| Formula | Case | Theory | Remark | Ratio of the interatomic potential to the unscreened nuclear Coulomb repulsion at 1.8 Å | Ratio of the interatomic potential to the unscreened nuclear Coulomb repulsion at 2 Å |
|---|---|---|---|---|---|
| Re–Ir pair (neutral atoms, isolated) | lowest electronic state found, the interaction energy over the bare nuclei's repulsion | scalar-relativistic r²SCAN | not checked against measurements; lacks spin-orbit coupling, which matters here | -6e-06 | -8.18e-05 |